Simulation summary

HSE06 predicts that an In vacancy close to the interface between Al2O3 and the In-terminated InP(001) surface (9.4 Å into the InP from interface 2, the lower cation-terminated (001) face of InP against Al2O3, at a site bonded to 4 P) (remark: one site in one model; this method missed its lab check) has a P-31 Fermi contact hyperfine constant A_iso of the most spin-polarized atom, charge state -2 of 295.1 MHz.
PBEsol on r2SCAN geometries predicts that vacancy-assisted Ge migration in TiTaN2 (I41/amd, no. 141) (alloy with ordered site occupancy, diffusing atom at a N lattice site, forming a pair with a missing N atom) (remark: the same calculation in r2SCAN missed its lab check; diffusion in real samples may be far faster) has a Q with thermal equilibrium vacancies (relative to N2) of 4.71 eV.
harmonic transition-state theory on rev-vdW-DF2 predicts that the dissociation of adsorbed SiH2Cl2 into adsorbed SiHCl2 and H on CH2CHCH2-precovered Ni/Si-terminated NiSi(111) (1.7 CH2CHCH2/nm²) (slab area 1.16 × 10⁻¹⁴ cm² per cell) (remark: this method missed its lab check on clean surfaces' barriers; the saddle is mainly another motion than the bond's breaking) has a base-10 logarithm of the forward reaction rate constant in s⁻¹ at 200 °C of 10.2, a base-10 logarithm of the forward reaction rate constant in s⁻¹ at 300 °C of 10.5, a base-10 logarithm of the forward reaction rate constant in s⁻¹ at 400 °C of 10.6, a log10(k_rev/s⁻¹) at 300 °C, per site at unit coverages of -0.3 and a log10 of the reactive uptake coefficient at 300 °C, excluding site blocking by the layer of -1.9.
HSE06 on r2SCAN geometries gives the metal with the most spin at an O vacancy holding one H (charge 0; with one electron trapped on metals) in amorphous indium gallium zinc oxide with an atomic ratio of In:Ga:Zn = 1:1:4 (remark: not checked against measurements; a learned potential made the glass; this method's Ga and In couplings were 30 to 70% too small in two measured radicals; the isotropic part lacks core polarization; such forms are almost never the stable ones; some sites may ionize in a larger cell; some sites have a separate and much higher structure than the next lower charge's) a maximum isotropic hyperfine coupling constant of ⁶⁹Ga over 5 sites where that is Ga of 2829 MHz and a scatter (1σ) of the isotropic ⁶⁹Ga hyperfine coupling over 5 sites where that is Ga of 592 MHz.
r2SCAN on r2SCAN+rVV10 geometries predicts that a slab model of the tetragonal Hf0.5Zr0.5O2 (101) surface (P42/nmc, free-standing, 6 cation layers) (indexed on a 3.6 × 3.6 × 5.2 Å cell, Hf and Zr in alternate planes, with 2 H2O taken up on each face, doped with 1 Si for Hf per 45 Å² cell, dopants in the second cation layer at the face with the higher vacuum level before doping) (remark: the same calculation in r2SCAN+rVV10 missed its lab check) has a segregation energy E_seg with respect to the middle of the film (negative values favor segregation) of -0.421 eV per Si.
RPBE//r2SCAN+rVV10 gives the reaction O-H* + V(NEtMe)4 → O-V(NEtMe)3* + HNEtMe (first ligand exchange) on hydroxylated α-cristobalite SiO2(101) with 4.9 single silanols per nm² (slab model with a 1.63 nm² lateral cell) (remark: r2SCAN+rVV10 missed its lab check on barriers; a barrierless path may exist; a higher saddle may lie on the way; other bonds change too; the saddle covers only a later part of the step) an energetic span δE, max(Ej − Ei) with state j after state i, desorption included of 0.76 eV.
r2SCAN+rVV10 gives polar o-HfO2 (011) (bulk Pmn2_1, free-standing slab, 5 cation layers) (indexed on a 3.4 × 5.1 × 3.8 Å cell, at -1.5% biaxial strain, bare, faces named by its polarization as cut) (remark: not checked against measurements; the film left that phase as it relaxed, and what it became depends on the search) a mean M–(μ_2-O) bond distance on the face with negative bound charge of 1.97 Å, an average Bader charge of O bonded to 2 cations at the negative polar face of -1.22 e, a mean M–(μ_3-O) bond distance on the face with negative bound charge of 2.12 Å, an average Bader charge of O bonded to 3 cations at the negative polar face of -1.33 e, a mean M–(μ_4-O) bond distance on the face with negative bound charge of 2.18 Å and an average Bader charge of O bonded to 4 cations at the negative polar face of -1.35 e.
LDA gives the polar Pca2₁ phase of Hf0.75Zr0.25O2 with 12.5 cat.% Y and compensating vacancies on 3.12% of O sites (stress-free cell, one SQS of composition Hf21Zr7Y4O62, uniform +P to -P reversal, polar ↔ spacer layers) (remark: not checked against measurements) a polarisation switching barrier of 45.4 meV per formula unit, a ΔE between final and initial polarization states, E_final − E_initial, with dopants kept on their original sites of 45.0 meV per formula unit and a Ps = ΔP/2 along the c axis of 42.0 μC/cm².